Computed values

Crystal, Functional, Remark, Result
O interstitial in amorphous In-Ga-O (In:Ga = 3:1), HSE06, a learned potential made the glass; not checked against measurements; it may sooner change its charge at most sites; a lower hop is often missed, "standard deviation over sites of the lowest single-hop barrier (charge 0, the O-O bond passes to another pair of O) 0.15 eV"
an O vacancy holding one H in amorphous Sn-Zn oxide (Sn:Zn = 1:1), DD-PBE0, a learned potential made the glass; not checked against measurements; in r2SCAN it would probably ionise first at some sites, "standard deviation over sites of the lowest single-hop barrier (charge +1, from H on metal to a hydroxyl) 0.38 eV"
O interstitial in 1:1:2 (In:Ga:Zn) amorphous In-Ga-Zn oxide, HSE06 (relaxed in HSE06), a learned potential made the glass; not checked against measurements; it may sooner change its charge at some sites; a lower hop is often missed, "standard deviation over sites of the lowest single-hop barrier (charge -2, the spare oxide ion moves on) 0.39 eV"
interstitial H in amorphous Al-Sn-Zn oxide (Al:Sn:Zn = 1:2:4), DD-PBE0, a learned potential made the glass; not checked against measurements, "standard deviation over sites of the lowest single-hop barrier (charge +1, the proton moves to another O) 0.25 eV"
F on O's site in amorphous In-Ga oxide (In:Ga = 2:1), HSE06 (relaxed in HSE06), a learned potential made the glass; not checked against measurements; a lower hop is often missed; one hop doesn't show how mobile it is; the sites that gave a value needn't be typical, "standard deviation over sites of the lowest single-hop barrier (charge +1, F moves to another place) 0.74 eV"
low-density amorphous InGaZnO4 (mass density 5.53 g/cm³) containing an H_i defect, HISS, a learned potential made the glass; not checked against measurements, "standard deviation over sites of the lowest single-hop barrier (charge +1, the proton moves to another O) 0.28 eV"
Cl interstitial in amorphous Ga-Zn-O (Ga:Zn = 2:1), HSE06, a learned potential made the glass; not checked against measurements; a lower hop is often missed; one hop doesn't show how mobile it is, "standard deviation over sites of the lowest single-hop barrier (charge -1, Cl moves to another place) 0.27 eV"
H interstitial in 1:1:1 (In:Sn:Zn) amorphous In-Sn-Zn oxide, HSE06 (relaxed in HSE06), a learned potential made the glass; not checked against measurements; only 5 of 18 sites gave a value; a larger cell would probably lower r2SCAN's barrier at some sites, "standard deviation over sites of the lowest single-hop barrier (charge -1, from H on metal to a hydroxyl) 0.27 eV"
oxygen vacancy (V_O) in amorphous indium tin oxide with In:Sn = 1:1, DD-PBE0, a learned potential made the glass; not checked against measurements, "standard deviation over sites of the lowest single-hop barrier (charge +2, the vacancy moves) 0.26 eV"
interstitial H in amorphous In-Mg-Zn oxide (In:Mg:Zn = 3:1:2), r2SCAN, a learned potential made the glass; not checked against measurements, "standard deviation over sites of the lowest single-hop barrier (charge +1, the proton moves to another O) 0.26 eV"
Cl on O's site in amorphous In-Ga-Zn oxide (In:Ga:Zn = 10:1:1), HSE06, a learned potential made the glass; not checked against measurements; a lower hop is often missed; one hop doesn't show how mobile it is, "standard deviation over sites of the lowest single-hop barrier (charge +1, Cl moves to another place) 0.78 eV"
an O vacancy holding one H in amorphous In-Ga-Sn-Zn oxide (In:Ga:Sn:Zn = 2:1:1:2), HISS, a learned potential made the glass; not checked against measurements, "standard deviation over sites of the lowest single-hop barrier (charge +1, H moves among the metals) 0.59 eV"
oxygen vacancy in 4:1:1 amorphous In-Sn-Zn oxide (In:Sn:Zn cation ratio), HSE06 (relaxed in HSE06), a learned potential made the glass; not checked against measurements, "standard deviation over sites of the lowest single-hop barrier (charge +2, the vacancy moves) 0.35 eV"
H interstitial in amorphous In-Ta-O (In:Ta = 5:1), HSE06, a learned potential made the glass; not checked against measurements; in r2SCAN it would probably ionise first at most sites, "standard deviation over sites of the lowest single-hop barrier (charge -1, H moves among the metals) 0.28 eV"
O interstitial defect in amorphous In2O3, r2SCAN, a learned potential made the glass; not checked against measurements; it may sooner change its charge at most sites; a lower hop is often missed, "standard deviation over sites of the lowest single-hop barrier (charge -2, the spare oxide ion moves on) 0.38 eV; standard deviation over sites of the lowest single-hop barrier (charge 0, the O-O bond passes to another pair of O) 0.19 eV"
H interstitial in amorphous In-Mg-O (In:Mg = 5:1), HISS, a learned potential made the glass; not checked against measurements, "standard deviation over sites of the lowest single-hop barrier (charge +1, the proton moves to another O) 0.17 eV"
O vacancy holding one H in amorphous Sn-Zn oxide (Sn:Zn = 2:1), DD-PBE0, a learned potential made the glass; not checked against measurements, "standard deviation over sites of the lowest single-hop barrier (charge +1, H moves among the metals) 0.38 eV"
"F-doped amorphous Ga-Zn-O (one F_O, Ga:Zn = 1:5)", HISS, a learned potential made the glass; not checked against measurements; a lower hop is often missed; one hop doesn't show how mobile it is, "standard deviation over sites of the lowest single-hop barrier (charge +1, F moves to another place) 0.46 eV"
O vacancy binding two H atoms in amorphous In-Ga-Zn-O (In:Ga:Zn = 1:1:4), DD-PBE0, a learned potential made the glass; not checked against measurements, "standard deviation over sites of the lowest single-hop barrier (charge 0, from two H on metals to one H on metal and a hydroxyl) 0.24 eV"
oxygen vacancy in 3:1:2 amorphous In-Sn-Zn oxide (In:Sn:Zn cation ratio), r2SCAN, a learned potential made the glass; not checked against measurements, "standard deviation over sites of the lowest single-hop barrier (charge +2, the vacancy moves) 0.30 eV"
an O vacancy in amorphous In-Al-Zn oxide (In:Al:Zn = 3:1:2), DD-PBE0, a learned potential made the glass; not checked against measurements; in r2SCAN it would probably ionise first at most sites; a larger cell would probably lower r2SCAN's barrier at most sites, "standard deviation over sites of the lowest single-hop barrier (charge 0, the vacancy moves) 0.50 eV"